Calculated properties

Calculations on a (100) slab of As1 Ga2 In1 Sb2 [I-4m2] (11.0 Å slab) with PBE+D3 yield a work function of 4.3 eV.
With RPBE, we obtain for a (11-20) slab of As2 In5 N1 P2 [R3m] (8.3 Å slab) an ionization potential of 4.9 eV.
Calculations on a neutral tin-on-germanium antisite (next to 1 Ge and 3 Sn) in ordered Sn$_{0.5}$Ge$_{0.25}$Si$_{0.25}$ [P3m1] (32-atom supercell, referenced to the pure elements) with SevenNet-0 (machine-learned potential) yield a formation energy of 0.2 eV.
Calculations on HfZrSi2O8 [I-4m2] with HSE06@PBE yield a computed widest gap near the Fermi level of 6.835 eV and a computed gap between filled and empty levels of 6.835 eV.
Calculations on a substitutional arsenic atom in α-Sn (1/32 substitution) with GGA-PBEsol yield a lattice constant a of 6.527 Å, a mean distance from the doped site to its 4 nearest neighbours of 2.740 Å and a change in volume per atom of -0.469 %.
Calculations on Cu2CdGeTe4 [C2] (under +0.75% of biaxial strain in the (110) plane) with GGA-PBEsol yield a computed gap between filled and empty levels of 0.000 eV.
Calculations on a (110) slab of chalcopyrite GaP$_{0.5}$As$_{0.5}$ (17.7 Å slab) with PBE+D3(BJ) yield an ionization potential of 5.0 eV.
With GGA-PBE, we obtain for a (10-10) slab of Cu5 Zn1 [P-3m1] (8.8 Å slab) (remark: doubtful: it includes the strain energy of another functional's geometry) a surface energy of 1.2 J/m².